Q: What does HSEsol give for an isolated sheet of Br$_4$CdCl$_2$Ge (remark: doubtful: it includes the strain energy of another functional's geometry)?
A: The energy of mixing from CdGeBr6 and CdGeCl6 as such sheets is 2.442 meV/atom.